DFT results

When Cu1 Ge1 Se7 Y3 (No. 173) is calculated with HSE, the volume is 23 Å^3/atom. We ran HSE on Na2 O10 Te2 U1 (No. 12) and found that its calculated band-gap energy is 3.9 eV. We ran r²SCAN on Ga2 Ti1 (No. 141) and found that its crystallographic density D_x is 6.74 g/cm³, its energy relative to the most stable decomposition products is -25 meV atom⁻¹, its atomisation energy per atom is 3.94 eV per atom and its Fermi-level density of states is 0.31 per eV per atom. When Fe(OH)Cl2·H2O (No. 1) is calculated with r2SCAN+rVV10, the volume is 13 Å^3/atom. We ran r2SCAN+rVV10 on Rb2PdBr3F (Amm2) and found that its crystallographic density D_x is 4.26 g/cm³, its energy relative to the most stable decomposition products is 11 meV atom⁻¹ and its atomisation energy per atom is 3.23 eV per atom. We ran r2SCAN+rVV10 on PtO2 (I41/amd) (no spin) and found that its crystallographic density D_x is 10.16 g/cm³, its atomisation energy per atom is 4.28 eV per atom and its Fermi-level density of states is 0.325 per eV per atom. In experiments on PtO2 (phase not stated), the density is 10200 kg/m³ (298 K). We ran r2SCAN+U on LiNiO2 (C2/m) and found that its largest site-resolved magnetic moment is 0.98 μ_B and its energy change from FM to the most stable non-FM ordering is -7 meV per magnetic atom. When Hg2 O4 S1 (No. 13) is calculated with r²SCAN, the magnetic moment is 0.0 μB/atom.